Compound	System	Theory	Remark	Result
isolated slab with 5 metal-atom layers built from bulk P21/c ZrO2 in the (-111) orientation	3 H2O(ads) per side per cell, cell area 44 Å²	PBEsol on r2SCAN+rVV10 geometries	the same calculation in r2SCAN+rVV10 missed its lab check	surface energy (mean of both faces, relative to the crystal and free H2O at 0 K) -0.19 J m⁻²; reaction energy per H2O taken up by the bare film (negative if exothermic) -1.175 eV
free-standing HfO2 slab (parent phase: non-polar orthorhombic Pbcn, orientation: (111), cation layers: 5)	Miller indices referred to a 4.9 × 5.7 × 5.2 Å cell, clean surface	PBEsol on r2SCAN+rVV10 geometries	not checked against measurements	surface energy (mean of both faces) 1.37 J m⁻²; total energy relative to the bulk m-phase (P21/c) 544.9 meV per cation; polymorph energy of the bulk from which the slab was cut, measured from the monoclinic (P21/c) bulk 133.1 meV per cation; magnitude of the vacuum potential step across the slab 0.00 eV
Pca2_1 Hf0.5Zr0.5O2 (001) slab in vacuum (4 cation layers)	c-axis polarization, plane-by-plane Hf/Zr alternation, 1 extra F⁻ on the + surface and as many F in place of O on the − surface per 26 Å² cell	LDA on r2SCAN+rVV10 geometries	not checked against measurements	surface energy (mean of both faces, relative to the crystal and free HF and H2O at 0 K) 1.16 J m⁻²; relative energy ΔE with the bulk m-phase (P21/c) and isolated HF and H2O at 0 K as reference states 520.9 meV per cation; polymorph energy of the bulk from which the slab was cut, measured from the monoclinic (P21/c) bulk 43.9 meV per cation; E_vac(P+ face) − E_vac(P− face) -0.96 eV